Crystal & Space group & Method & Remark & Formation enthalpy [eV atom⁻¹] & experimental value \\
\hline
InGa3NAs3 & Pm, No. 6 & WC & doubtful: it includes the strain energy of another functional's geometry & -0.15 & - \\
Ti6AgAl & P-6m2, No. 187 & LDA & doubtful: it includes the strain energy of another functional's geometry & -0.09 & - \\
K2H2I3Br & P3m1, No. 156 & r2SCAN & - & -1.00 & - \\
Ni2B & P63/mmc & HSE06 & - & -0.03 & Ni2B (tetragonal, I4/mcm): formation enthalpy -63.8 kJ/mol (298 K) \\
CaZn2AlSi & Imm2, No. 44 & HSE06 & - & -0.32 & - \\
ordered SnS0.25Se0.5Te0.25 & P2/m, No. 10 & PBEsol & - & -0.39 & - \\
NiFe3 & Pmmm, No. 47 & PBEsol & doubtful & 0.04 & - \\
La4SnSe2S & I4/mmm & rev-vdW-DF2 & - & -1.77 & - \\
RuRhPt2Al4 & P4mm, No. 99 & PBEsol & - & -0.94 & - \\
BaCd2AuZn & I4mm, No. 107 & PET-MAD-S 1.6 (machine-learned potential) & - & -0.44 & - \\
ordered Hf0.25Ti0.75N & Pmmm, No. 47 & optPBE-vdW & - & -1.86 & - \\
TaVRu2 & P4/mmm, No. 123 & PBEsol & - & -0.22 & - \\